Simulation summary

crystal, case, functional, remark, magnitude of the difference between its faces' vacuum levels [eV]
unsupported 8-cation-layer Hf₀.₅Zr₀.₅O₂ (100) slab cleaved from the tetragonal P42/nmc phase, "indexed on a 3.6 × 3.6 × 5.2 Å cell, Hf and Zr in alternate planes, with 3 × (O replaced by 2 F) on each face per 37 Å² cell", r2SCAN on r2SCAN+rVV10 geometries, not checked against measurements; it may have no barrier to the lower form; only metastable, 0.10
"free-standing (100) ZnO slab (bct, P42/mnm) comprising 6 cation layers", "indexed on a 5.5 × 5.5 × 3.3 Å cell, 2×1 cell, with 4 H2O taken up on each face per 36 Å² cell", PBEsol on r2SCAN+rVV10 geometries, not checked against measurements; some molecules are loosely bound and turn easily; sensitive to the arrangement of H, 0.00